First-principles data

Q: What does r²SCAN+rVV10 give for the surface obtained from the bare (111) face of bixbyite-structured In2O3 by exchanging 0.6 O per nm² for 2 F apiece (surface unit cell of 1.78 nm²) (remark: from a provisional projection)?
A: The mean F-In ICOHP for added F bonded to 2 In is -2.87 eV and the ⟨ICOBI⟩(F–In), added F, CN_In = 2 is 0.30.